Simulation summary

RbZr$_{5}$S$_{8}$ [C2/m] / r2SCAN meta-GGA / calculated band gap E$_{g}$ 0.00 eV